DFT results

formula & system & method & remark & mean optical permittivity \\
\hline
tetragonal (P42/nmc) ZrO2 with Ti on 3.12% of the cation sites & stress-free, one quasi-random Zr31TiO64 cell & r2SCAN+rVV10 & not checked against measurements & 5.14 \\
6.25 cat.% La-doped tetragonal HfO₂ (P42/nmc) with 1.56% compensating plus 1.56% uncompensated vacancies on the O sites & 0 GPa, Hf₃₀La₂O₆₂ quasirandom supercell, single configuration & LDA & not checked against measurements; the tetragonal cell is distorted, and is tetragonal only on average & 5.35 \\
La,Ta-codoped polar orthorhombic ZrO₂ (Pca2₁) with 6.25% La and 6.25% Ta on the cation sites & 0 GPa, Zr₂₈La₂Ta₂O₆₄ quasirandom supercell, single configuration & r2SCAN & not checked against measurements & 5.05 \\
tetragonal (P42/nmc) ZrO2 with N on 3.12% of the anion sites and F on 3.12% of the anion sites & Zr₃₂O₆₀N₂F₂ periodic cell, no epitaxial constraint, relaxed lattice & r2SCAN & not checked against measurements & 5.10 \\